At the B3LYP-D4/C-PCM level, the 1st intermediate of aq. Ge-Sn cleavage by HF (Ge(OH)₃-SnH₃, cluster model for GeSn) (3 further explicit waters, etchant at 1 mol/L, associative path; at this point: adduct) shows a Ge-Sn distance (bond to the leaving group) of 2.620 Å, a Ge-F distance (new bond) of 1.972 Å and an angle between the new bond and the bond to the leaving group of 88 degrees.

According to B3LYP-D4/C-PCM, the first intermediate in the aqueous cleavage of the Ge-Sn bond of GeF3-SnH3 (a cluster model of GeSn) by water (3 further explicit waters, in pure water, associative path; at this point: adduct) has a Ge-Sn distance (bond to the leaving group) of 2.641 Å.

According to B3LYP-D4/C-PCM, the second intermediate in the aqueous oxidation of the Ge-Sn bond of GeF3-SnH3 (a cluster model of GeSn) by peracetic acid (3 further explicit waters, etchant at 1 mol/L, multistep oxidation; at this point: with the bond broken and nothing in its place) has a Ge-Sn distance (bond to the leaving group) of 6.853 Å.

According to B3LYP-D4/C-PCM, the intermediate state in Ge-Sn bond cleavage by OH⁻(aq) in GeSn represented by the cluster GeH₂(OH)-SnH₃ (3 further explicit waters, etchant at 1 mol/L, direct path with no adduct; at this point: with the bond broken and a new group on the center) has a Ge-Sn distance (bond to the leaving group) of 4.312 Å.